Simulation summary

Formula & Symmetry & System & Theory & Theoretical electronic band gap [eV] \\
\hline
Mo3Mg & Pm-3n & on the lattice of Mo3Zn & r2SCAN+rVV10 & 0.0 \\
orthorhombic CsPbBr$_3$ & - & -1% equibiaxial strain in (010) & HSE06@PBE & 3.6 \\